Simulation summary

With r2SCAN, we obtain for Hf4Os5Sn (space group R-3m) (no spin) a mass density of 17.42 g/cm3, an atomization energy per atom of 7.50 eV/atom and an electronic DOS g(E_F) of 0.10 per eV per atom.
With HSEsol, we obtain for Li4GeSe4 (space group P-43m, cubic) a calculated direct band gap of 1.36 eV, a mass density of 3.73 g/cm3 and an E_compound − E_competing phases of 166 meV atom⁻¹.
Calculations on RbSnCl3 (rubidium trichlorostannate) (space group P63mc, hexagonal) (no spin) with r2SCAN yield a cell volume per atom of 53.0 Å^3/atom.
Calculations on Sr2CrRhO6 (space group Cmc21, orthorhombic) with r2SCAN+U yield a maximum magnetic moment on an individual atom of 1.88 Bohr magnetons, a net magnetization of 0.09 T, a modulus of the electron spin polarization P(E_F) of 100 % and an E(lowest non-FM order) − E(FM) of 22.9 meV per magnetic atom.
Calculations on Na3SeS2 (space group P-62m, hexagonal) with HSE06 yield a ΔE_f of -0.91 eV/atom.
Calculations on AlV3O6 (space group R3, rhombohedral) with r2SCAN+rVV10 yield a cell volume per atom of 9.6 Å^3/atom.
Calculations on W2I3Br3 (space group P-62m, hexagonal) with r2SCAN+U+rVV10 yield a cell volume per atom of 34.4 Å^3/atom.
With PBE+U fit to orders, Monte Carlo, we obtain for Cr2TiNbO8 (space group Imm2, orthorhombic) (transition: Curie) a Curie temperature T_C by total-energy mapping of 170 K.
With r2SCAN, we obtain for Mn5AlGe2B (space group Cmcm) a net spin moment of 1.52 μB/atom.
With r2SCANh, we obtain for Zn2AlAsN4 (space group I-4, tetragonal) a ΔE_f of -0.53 eV/atom.
Calculations on VCoP (space group Pnma, orthorhombic) with r2SCAN yield a spin polarisation of the current along its most favourable direction of 0.0 %, a largest altermagnetic band splitting of 0.00 eV, an average altermagnetic spin splitting of 0.000 eV and an altermagnetic (AM) stabilisation energy ΔE = min(E_non-AM) − min(E_AM) of -23.0 meV per magnetic atom.
Calculations on Bi2AlCrO6 (space group Pc, monoclinic) with r2SCAN+U yield a cell volume per atom of 11.6 Å^3/atom.